* Ni(CH3CH(CH2)NCHCHNCH(CH3)CH3)(iPr-dad) adsorbed on Al-terminated NiAl(100), iPr-dad: 1,4-diisopropyl-1,4-diazabutadiene: rev-vdW-DF2 longest intra-adsorbate Ni-C bond length 2.02 Å